{"compound": "TiPdNiSn", "space_group": "F-43m", "method": "HSE", "density of states within about 0.2 eV of the Fermi level [states/eV per atom]": 0.399, "mean Fermi velocity [10⁵ m/s]": 4.767}
{"compound": "SrAgGa3", "space_group": "I4mm", "method": "optB88-vdW", "density of states within about 0.2 eV of the Fermi level [states/eV per atom]": 0.347}
{"compound": "2H-niobium diselenide", "space_group": "P6_3/mmc", "method": "BEEF-vdW", "density of states within about 0.2 eV of the Fermi level [states/eV per atom]": 0.972}
{"compound": "titanium monosilicide", "space_group": "Cmcm", "method": "GGA-PBEsol", "density of states within about 0.2 eV of the Fermi level [states/eV per atom]": 0.380, "mean Fermi velocity [10⁵ m/s]": 3.352}
{"compound": "TaPt2SSe5", "space_group": "P3m1", "system": "pressure: 2 GPa", "method": "HISS+SOC", "density of states within about 0.2 eV of the Fermi level [states/eV per atom]": 0.200}
{"compound": "Ba2Al3Sn", "space_group": "Pmm2", "method": "GGA-PBEsol", "density of states within about 0.2 eV of the Fermi level [states/eV per atom]": 0.551, "shear modulus (Hill average) [GPa]": 31.05, "Young's modulus (Hill average) [GPa]": 74.37, "Drude plasma energy (mean over directions) [eV]": 2.422, "resistivity times mean free path, ρλ (mean over directions) [10⁻¹⁶ Ω m²]": 30.45, "Poisson's ratio (Hill average)": 0.198}
{"compound": "MgGa", "space_group": "P-6m2", "method": "r²SCAN", "density of states within about 0.2 eV of the Fermi level [states/eV per atom]": 0.342, "mean Fermi velocity [10⁵ m/s]": 12.77}
{"compound": "W4Nb3", "space_group": "R-3m", "system": "constrained to the Ta4Nb3 lattice", "method": "GGA-PBEsol", "density of states within about 0.2 eV of the Fermi level [states/eV per atom]": 0.540}